When monoclinic sodium lithium bismuth sulfide Na2LiBi3S6 in #12 is calculated with optB88-vdW (remark: doubtful: the cell and its end members may not have kept one structure), the ΔH_mix relative to NaBiS2 (R-3m) and LiBiS2 (R-3m) is 6.076 meV per atom.
We ran SevenNet-l3i5 (machine-learned potential) on rhombohedral Au2In3Sn intermetallic in #166 and found that its cell volume per atom is 25.3 Å³ per atom.
We ran DFT-PBE on a (001) slab of rutile O2V (7.1 Å slab) and found that its γ_surf is 1.22 J m-2.
We ran PET-OMat-S (machine-learned potential) on Co4HfZrSi4 in C2/m and found that its Hill-averaged shear modulus GH is 98.94 GPa and its E_VRH is 250.8 GPa.